clean (001) surface of germanium with 2×1 periodicity, reaction SiH4(g) → SiH3* + H* (dissociative adsorption; SiH3 goes to the Sn atom and H to the Ge atom) at the two atoms of one dimer (bare Ge and bare Sn), 2.56 nm² slab cell by r2SCAN+rVV10 (remark: the saddle covers only part of the step) => transition-state interatomic distance of the Si–Sn bond made in the reaction 3.38 Å, transition-state interatomic distance of the H–Ge bond made in the reaction 1.62 Å, TS bond length of the Si–H bond that is cleaved 1.97 Å, lower-bound estimate of the transition structure's imaginary frequency 269 cm^-1